Simulation summary

When an O atom (bonded to 1 In, 1 Ga and 1 Zn at 1.80 to 2.10 Å) in a-InGaZnO (In:Ga:Zn = 1:2:1) (undefected host, quenched structure no. 5) is calculated with r²SCAN (remark: such values missed their lab check; a learned potential made the glass), the ¹⁷O quadrupolar coupling constant C_Q is 4.62 MHz and the asymmetry parameter of the nuclear quadrupole interaction is 0.88.
We ran optB86b-vdW on AbbA/BaC-stacked PtSSe over GaS (Se, Pt and S planes from the bottom up) (stacking written from the bottom layer up, anion sites capitalized, lattice mismatch fully accommodated by strain) (remark: not checked against measurements) and found that its energy of the valence band top measured from the vacuum level above is -6.495 eV and its E_CBM w.r.t. the vacuum above the top surface is -4.983 eV.
When the vapor-phase ligand metathesis of WOCl₄ with Ga(CH₃)₃ giving WO(CH₃)Cl₃ and Ga(CH₃)₂Cl is calculated with ωB97M-V//ωB97X-D3(BJ) (remark: not checked against measurements; one step's saddle wasn't found in DFT), the ΔH_TS (298 K, singlet, step 2 of 2, vs. separated reactants) is -5.3 kJ/mol.
When the etch step H(g) → H (on the site's own Si), with the surface's Si-C parted (the first reaction of H• near the Si-O back bond of (*CH2)2(*O)SiF; CH2 in place of two of the site's O neighbours) on α-cristobalite SiO2(101) with 4.9 single silanols per nm² (1.63 nm² cell) is calculated with r2SCAN+rVV10, the Δμ_z per cell (surface with adsorbed products − initial surface, z pointing out of the surface) is -0.02 e Å.
When C substituting for Si near the interface between Si₄O₅N₂ and Si(001) (a-Si₄O₅N₂ side, 1.5 Å from interface 2, local coordination 1 N + 3 O) is calculated with HSE06 (remark: one site in one model; shallow levels aren't counted), the defect charge stable across the Si bandgap is 0.00 e.
We ran PBEsol on anatase TiO2 with 2 Ga for Ti and 1 O vacancy in 24 formula units (lowest arrangement found, stress-free, space group P2/m, the ideal anatase cell's axes a ≤ b) (remark: not checked against measurements; an anion lies between two sites, so this means little; its symmetry isn't settled; includes local shifts around the defects) and found that its P_ionic from formal oxidation states is 0.0 μC cm⁻².
We ran r²SCAN on an O atom (bonded to 4 In; to 3 In without the defect; 3.64 Å from the defect) at an O vacancy with one H 2.6 Å away (charge -1; as H on metal; the missing O was bonded to 4 In; the metals nearest to the vacant site are In at 1.8 Å, In at 2.1 Å, In at 2.3 Å, In at 3.0 Å and In at 3.9 Å) in In₂O₃ in the amorphous state (remark: not checked against measurements; a learned potential made the glass; it may ionize in a larger cell; metals trap two of the electrons, and in HSE06 such forms are almost never as stable as charge +1; without the cell's charged background, about 0.2 eV higher per unit of positive charge; with the core hole its sign may differ) and found that its initial-state oxygen 1s core-electron binding energy minus its mean value in the film without defects is -0.25 eV and its initial-state oxygen 1s core-electron binding energy minus that of the same atom without the defect is 0.16 eV.
When scission of surface-bound CHCC(O)CHCHCC into surface-bound CCCHCHCO and CHC on Rh(100) is calculated with r2SCAN+rVV10//rev-vdW-DF2 (remark: the same calculation in rev-vdW-DF2 missed its lab check), the barrier height from the adsorbed reactant to the transition state is 0.79 eV.
When a Zn atom (bonded to 5 O; to 4 O without the defect; 3.80 Å from the defect) at interstitial H (charge -1; as H on metal; nearest metals Zn at 1.6 Å, Zn at 1.7 Å, Zn at 2.4 Å, Zn at 2.5 Å and In at 3.1 Å) in amorphous In-Zn oxide (In:Zn = 1:5) is calculated with LAK on r2SCAN geometries (remark: such values missed their lab check; a learned potential made the glass; usually not the lowest form at this charge), the nuclear quadrupole coupling constant C_Q of ⁶⁷Zn is -21.5 MHz.
We ran PBEsol on randomly distributed Si_Al substitutional defects in Cu-Al compound CuAl₂ (space group I4/mcm) (concentration 9% on the aluminum sublattice, 6.2 per 100 sites overall) and found that its typical spacing from one silicon atom to the closest other silicon atom is 3.72 Å, its typical separation of Si from its nearest Cu neighbour is 2.49 Å, its typical separation of Si from its nearest Al neighbour is 2.58 Å, its typical spacing from one copper atom to the closest other copper atom is 2.41 Å, its typical separation of Cu from its nearest Al neighbour is 2.53 Å and its typical spacing from one aluminum atom to the closest other aluminum atom is 2.70 Å.
We ran r²SCAN on Al on B's site next to B on N's site in h-BN (space group P63/mmc) (at the measured lattice, charge +2) (remark: such values missed their lab check, which had only other elements) and found that its defect-induced change in the 1s binding energy of one boron atom 3.1 Å from the center of the defect (initial-state model, relative to the perfect crystal) is 2.19 eV, its defect-induced change in the 1s binding energy of one boron atom 3.5 Å from the center of the defect (initial-state model, relative to the perfect crystal) is 2.16 eV and its defect-induced change in the 1s binding energy of one boron atom 3.6 Å from the center of the defect (initial-state model, relative to the perfect crystal) is 2.15 eV.
We ran PBE0-D3(BJ)//ωB97X-D3(BJ) on the vapor-phase ligand metathesis of In(C₂H₅)Cl₂ with Zn(C₂H₅)₂ giving In(C₂H₅)₂Cl and Zn(C₂H₅)Cl (remark: not checked against measurements) and found that its 298 K reaction enthalpy is -35.1 kJ/mol.
When the reaction O-H* + SiF4 → O-SiF3* + HF (first ligand exchange) on hydroxylated α-Al2O3(0001), with 15.3 bridging OH per nm² (1.37 nm² cell) is calculated with r2SCAN+rVV10 (remark: not checked against measurements), the E_rxn (non-interacting reactants to non-interacting products) is -0.07 eV, the overall reaction energy at the most favourable site found (isolated reactants → isolated products) is -0.25 eV, the reaction energy ΔE from non-interacting reactants to adsorbed products, desorption not included is -0.85 eV and the energy required to desorb the gaseous product is 0.77 eV.
We ran r²SCAN on a Ga atom (bonded to 4 O at 1.84 to 1.90 Å) in a-InGaZnO (In:Ga:Zn = 4:1:1) (undefected host, quenched structure no. 6) (remark: such values missed their lab check; a learned potential made the glass) and found that its nuclear quadrupole coupling constant C_Q of ⁷¹Ga is 17.9 MHz and its asymmetry parameter of the nuclear quadrupole interaction is 0.71.
We ran r2SCAN+rVV10 on rescaled r2SCAN geometries on interstitial Cl in Nb2N (space group P-31m) (Cl takes a site of N and pushes that atom out, under 1 bar each of HCl and H2, if no compound forms) (remark: not checked against measurements; the lowest interstitial has a host atom off its site, which may take a high barrier to reach; in the undisturbed crystal it would dissolve less, bind to vacancies more strongly and perhaps move faster) and found that its common logarithm of the equilibrium Cl-to-host atom ratio in solid solution at 100 °C is -66.0, its common logarithm of the equilibrium Cl-to-host atom ratio in solid solution at 400 °C is -38.9 and its common logarithm of the equilibrium Cl-to-host atom ratio in solid solution at 800 °C is -26.3.
When those unreacted N-H bonds that were held in place (23 per cell) around the step N-H* + SiCl4 → N-SiCl3* + HCl on β-Si3N4(0001) with 6.0 NH2 and 6.0 NH per nm² (1.5 nm² cell) is calculated with finite-field PBEsol (remark: not checked against measurements; the product may have lower forms; each bond is taken as a local mode), the total IR intensity of their stretching modes after the reaction step (electric field normal to the surface) is 203 km/mol.
When S on O's site next to Y on Hf's site in monoclinic HfO2 (space group P21/c) (charge +1, on the O site with 3 Hf at 2.04 to 2.14 Å, atom: O with 1 S at 1.71 Å, 2 Hf at 2.12 to 2.52 Å and 1 Y at 2.23 Å, 1.7 Å from the defect) is calculated with HSE06 ΔSCF on r2SCAN geometries (remark: such values missed their lab check), the O 1s core-level shift relative to the same site in the perfect crystal is 2.14 eV and the O 1s binding energy minus its site-averaged value in the defect-free lattice is 1.88 eV.
We ran rev-vdW-DF2 on an ordered monolayer of the thiol C2H6S (R-SH → RS* + H*, R = ethyl, H* on a surface anion) on bare wurtzite ZnO(10-10) (4.47 molecules per nm², 3 per cell) (remark: this kind of calculation missed its lab check; such changes were mostly too negative) and found that its work function change upon coating (vacuum level shift, no band bending) is -0.84 eV.
When the reaction Bi (second layer) + Ge (top layer) → Bi (top layer) + Ge (second layer) (direct exchange between the top two layers; the two bonded atoms swap places directly, with no adatom or vacancy to help) on 2×1-reconstructed clean Ge(001) (cell cross-section 2.56 nm² parallel to the surface) is calculated with RPBE//r2SCAN+rVV10 (remark: not checked against measurements; its electronic state is in doubt; may be too high, as neighbouring dimers tilt alike at a saddle), the E_a is 0.61 eV and the energy barrier of the reverse step is 1.50 eV.
We ran HSE06 on r2SCAN geometries on an In atom (bonded to 5 O at 2.07 to 2.20 Å) in amorphous In-Zn-O with In:Zn = 5:1 (undefected host, quenched structure no. 5) (remark: such values missed their lab check, which had only other elements; a learned potential made the glass) and found that its C_Q (e²qQ/h) of ¹¹⁵In is 127 MHz.
We ran r2SCAN-D4//ωB97X-D3(BJ) on the gas-phase reaction Hf(CH3)2Cp2 + HOSiH2OSiH2OH → Hf(OSiH2OSiH2OH)(CH3)Cp2 + CH4 (path: direct proton transfer from the second OH; second reactant: a molecular model of a pair of neighbouring silanols; surface modeled: silica) (remark: not checked against measurements) and found that its enthalpy of the singlet transition state relative to the separated reactants at 298 K is -0.6 kJ/mol.
We ran HSE06 on the N-N pair (N_O–N_O) in cubic Y₂O₃ (space group Ia3̄) (charge +3, spin 1/2, about C1 symmetry, nucleus: O with 4 Y at 2.15 to 2.39 Å, 4.01 Å from the atom with the most spin) and found that its isotropic ¹⁷O hyperfine constant A_iso is -0.84 MHz, its ¹⁷O anisotropic hfi parameter (A∥ − a)/2 is -1.50 MHz, its ¹⁷O C_Q is -1.36 MHz, its nuclear quadrupole coupling asymmetry η is 0.75, its integrated spin magnetization in the atom's Voronoi volume is 0.011 electrons and its p-orbital spin population in the atom's PAW sphere is 0.007 electrons.
We ran r2SCAN+rVV10 on a shorted capacitor of wurtzite Al0.67Sc0.33N (0001) between Ti-ended TiN(111) electrodes (8 cation planes thick, ordered alloy with zigzag chains of the rarer cation, rock-salt TiN strained to fit the film, abrupt single-domain model, polarized from bottom to top, with one added H atom in the layer of cation plane 3 from the bottom, one per 55 Å², neutral cell, planes counted from the interface that the polarization points away from) (remark: not checked against measurements; the electrode is strained by up to 5.6%) and found that its defect-induced band-edge shift in cation plane 1 (referenced to E_F) is -0.11 eV, its defect-induced band-edge shift in cation plane 2 (referenced to E_F) is -0.48 eV, its defect-induced band-edge shift in cation plane 3 (referenced to E_F) is -0.86 eV, its defect-induced band-edge shift in cation plane 4 (referenced to E_F) is -0.59 eV, its defect-induced band-edge shift in cation plane 5 (referenced to E_F) is -0.46 eV and its defect-induced band-edge shift in cation plane 6 (referenced to E_F) is -0.33 eV.
We ran r²SCAN on Bi_As substitutional defect at a 90° Shockley partial with As core in gallium arsenide (GaAs) (space group F4̄3m) (Burgers vector 1/6⟨112⟩, line along ⟨110⟩, glide plane (111), core structure: glide set, with the double-period reconstruction, one defect per 16.0 Å of line) (remark: not checked against measurements) and found that its ε(0/-2) − E_VBM,bulk at the core is 0.65 eV and its ε(-2/-3) − E_VBM,bulk at the core is 0.66 eV.
When the first-order saddle point on the gas-phase ligand-exchange pathway from CoCl₂ + SiH₂Cl₂ to CoHCl + SiHCl₃ (S = 3/2) is calculated with ωB97X-D3(BJ), the N_α − N_β on the first reactant fragment is 2.86.
We ran r2SCAN on HSE06 geometries on Ge on Zr's site next to Y on Zr's site in monoclinic ZrO2 (space group P21/c) (charge 0, spin 1/2, about C1 symmetry, nucleus: O with 1 Ge at 1.87 Å, 1 Zr at 2.19 Å and 1 Y at 2.59 Å, 2.2 Å from the atom with the most spin) (remark: a lower, rearranged state exists; in a test radical the isotropic part was over 25% off the all-electron value) and found that its isotropic ¹⁷O hyperfine constant A_iso is -71.8 MHz and its ¹⁷O anisotropic hfi parameter (A∥ − a)/2 is -68.1 MHz.
When interstitial Ag in RuSi (space group Pm-3m) is calculated with optB86b-vdW on r2SCAN geometries (remark: not checked against measurements; it pushes an atom of Si off its site), the Ag defect formation energy (reference: elemental bulk Ag) is 7.62 eV.
When the band of the Ir-H stretch of IrH bonded to 9 Ir (one mode per cell) at the reacting site before the step C5H5* + H* → CpH (earlier: CpH dissociates at a bond to H) on adsorbate-free Ir(111) (cell covering 1.0 square nanometres) is calculated with PBEsol, the mean internuclear distance r of the bonds taking part in the stretch is 1.600 Å.
We ran r2SCAN+rVV10 on the ligand transfer F* + HBr → Br* + HF, which hands Br to a top Mg atom (originally bonded to 5 F) on MgF2(110) (1.58 nm² cell) (remark: the ligand ends on another atom) and found that its bromine-magnesium distance in the product between the atoms that were meant to bond is 3.91 Å.
We ran DD-r2SCAN on the Li-Mg pair (Li_Ga–Mg_Ga) in gallium nitride (GaN) (net magnetization 1 μB (q = 0), 2 μB (q = -1), metastable geometry for q = 0) (remark: may be a broken-symmetry spin state; such values missed their lab check) and found that its vertical emission energy for radiative capture of an electron by the defect in charge state 0 is 2.31 eV and its vertical photoionization energy for hole emission from charge state 0 is 1.38 eV.
When the mean spectrum of 8 random O atoms in amorphous In-Ga-O with In:Ga = 1:5 (melt-quench model no. 7, without defects, 1 eV smearing, energy calibration from the experimental ZnO peak position) is calculated with r2SCAN with a full core hole (remark: such values missed their lab check; a learned potential made the glass), the O K-edge absorption onset at a cross section of 0.25 Mb is 532.47 eV, the centroid energy of the O K-edge absorption spectrum between 528 and 548 eV is 538.96 eV, the energy of the 1st of 2 peaks in the oxygen K-edge X-ray absorption spectrum is 534.7 eV and the energy of the 2nd of 2 maxima in the oxygen K-edge X-ray absorption spectrum is 538.0 eV.
When the wet-chemical oxidation by H₂O₂ with added F⁻ of the Si-C bond of SiF₃-CH₂SiH₃, a molecular cluster representing SiC or SiCO, in water (1 mol dm⁻³ preassociated etchant, 3 further water molecules treated explicitly, oxidation in more than one elementary step) is calculated with PBE0-D3(BJ)/SMD//B3LYP-D4 (remark: this method missed its lab check), the ΔG‡ at 25 °C (maximum rise in G from the reactants or any prior minimum) is 107.8 kJ/mol and the log10 of the pseudo-first-order Eyring rate constant per bond in s⁻¹ at 25 °C and 1 mol/L preassociated etchant is -6.1.